Calculated properties

Crystal  Space group  System  Method  Remark  Highest zone-center phonon frequency [cm⁻¹]
V2RhNi  P4/mmm  -  PET-OMat-S (machine-learned potential)  without LO-TO splitting  260
Fe3Pt2  P-3m1  -  EAM (force field)  without LO-TO splitting  282
K2NaUI6  Fm-3m  -  DFT-PBEsol  without LO-TO splitting  165
RbKNaAs  P63mc  -  SevenNet-l3i5 (machine-learned potential)  without LO-TO splitting  164
KAu2PO4  I-42m  -  MACE-MPA-0 (machine-learned potential)  without LO-TO splitting  831
C8H20AsLiO4  C2/c  P = 9 GPa  r2SCAN+D3(BJ)  without LO-TO splitting  3208
cesium copper tribromide  P6_3/mmc  -  MACE-MPA-0 (machine-learned potential)  without LO-TO splitting  146
InB2NAsP  Pm  -  SevenNet-0 (machine-learned potential)  without LO-TO splitting  836
Hf5Si2N3  R-3m  -  PET-OMat-S (machine-learned potential)  without LO-TO splitting  526
In6NP4As  P3m1  -  MACE-MPA-0 (machine-learned potential)  without LO-TO splitting  506
Co2NiGe  P4/mmm  -  HSEsol  doubtful; without LO-TO splitting  278
URh5Al2  I4/mmm  -  MACE-MPA-0 (machine-learned potential)  without LO-TO splitting  329